Calculated properties

Calculations on BaPdScSe3 (space group Pnma) with r2SCAN+rVV10 yield a quadrupole coupling size (Sc) of 7.16 MHz and a highest NQR line (Sc) of 1.45 MHz. With r2SCAN, we obtain for BaMgPtGe2 (space group I-4m2) a quadrupole coupling size (Mg) of 0.589 MHz, a highest NQR line (Mg) of 0.177 MHz, a field gradient Vzz (Ge) of -11.1 ×10²¹ V/m², a field gradient's asymmetry (Ge) of 0.60, a quadrupole coupling size (Ge) of 52.8 MHz and a highest NQR line (Ge) of 8.54 MHz. With r2SCAN, we obtain for Mg2Pd5Cu (space group Pbam) a quadrupole coupling size (Cu) of 2.60 MHz and a highest NQR line (Cu) of 1.49 MHz. With r2SCAN, we obtain for KNa2RhF6 (space group P2_1/c) a quadrupole coupling size (Na) of 2.17 MHz, a highest NQR line (Na) of 1.11 MHz, a field gradient Vzz (Rh) of -2.30 ×10²¹ V/m² and a field gradient's asymmetry (Rh) of 0.74. Calculations on Ni5GaAs2 (space group Immm) with r2SCAN yield a quadrupole coupling size (As) of 92.1 MHz and a highest NQR line (As) of 46.4 MHz. Calculations on HfTa2Fe3 (space group P4/mmm) with r2SCAN yield a quadrupole coupling size (Ta) of 613 MHz and a highest NQR line (Ta) of 131 MHz. With r2SCAN, we obtain for LaMg4Cu (space group Pmma) a quadrupole coupling size (Cu) of 8.96 MHz and a highest NQR line (Cu) of 4.51 MHz. With r2SCAN+rVV10, we obtain for NbOIBrCl (space group C2) a quadrupole coupling size (Cl) of 22.2 MHz and a highest NQR line (Cl) of 11.3 MHz.